{"formula": "second variant of the Σ17(410) grain boundary in copper with the atom at the spacious site removed", "xc": "DFT (r2SCAN)", "segregation energy normalized by the number of defects [eV]": -1.57, "grain boundary energy per unit area [J m⁻²]": 0.973, "GB excess volume [angstrom]": 0.306, "specific grain boundary resistance [fΩ m²]": 0.126}
{"formula": "As substituting for Si in plane 5 (site 1, 4 Si neighbors) at the a-Ti0.50Si0.50/Si interface, sample 11", "xc": "r2SCAN (VASP, unrelaxed, k points: 8)", "E_seg (bulk → site) [eV]": -0.24, "electron Schottky barrier shift ΔφBn [eV]": -0.539}